With r2SCAN+rVV10, we obtain for a surface Ru atom (bonded to 2 H and 9 Ru, and to F of the adsorbate; level with the adsorbate-free surface's top heavy atom; one of 3 alike) beside reacted XeF2 (split into Xe (with no bond to the surface), F (on Ru) and HF (with H from the slab, with no bond to the surface)) on (0001) surface of ruthenium with every fcc hollow occupied by one hydrogen atom (coverage 0.99 per nm²) (remark: other products may be lower) a shortest Ru–H bond length of 1.90 Å, a longest Ru–H bond length of 1.91 Å, a minimum bond distance r_min(Ru–Ru) of 2.60 Å, a largest bond length d(Ru–Ru) of 2.74 Å and an interatomic distance of the Ru-F bond (substrate to adsorbate) of 2.23 Å.